r²SCAN run on V2ZnAl (space group P4/mmm) (remark: With all its spins parallel, the crystal lies 146 meV per spin above this order in r2SCAN, which is far less than in the model. So its spins don't follow the model, and none of these values can be relied on) finished: mean atomic spin moment of vanadium including its induced spin density = 1.72 μB
r²SCAN+U run on trigonal Li2BaMnV2O8 (space group P-3) finished: mean atomic spin moment of manganese including its induced spin density = 5 μB
r²SCAN+rVV10 run on monoclinic AlCrSe3 (space group P21/m) finished: mean atomic spin moment of chromium including its induced spin density = 3 μB
r²SCAN run on triclinic AgMn(SeO4)2 (space group P-1) finished: mean atomic spin moment of manganese including its induced spin density = 4 μB